Calculations on a surface Cu atom (bonded to 9 Cu, and to N of the adsorbate; 0.2 Å above the adsorbate-free surface's top heavy atom; one of 2 alike) beside intact adsorbed Sb(NMe2)3 on bare Cu(111) (coverage 1.14 per nm²) with r2SCAN ΔSCF on r2SCAN+rVV10 geometries (remark: its lab check passed, but had no case like this) yield a Cu 2p3/2 BE (vs. E_F, one-point calibration to experiment) of 932.54 eV, a XPS chemical shift of Cu 2p3/2 from the substrate component of -0.26 eV, a Cu 2p3/2 CLS in the initial-state approximation, relative to the substrate peak of -0.08 eV and a final-state contribution to the Cu 2p3/2 core-level shift relative to the substrate peak of -0.18 eV.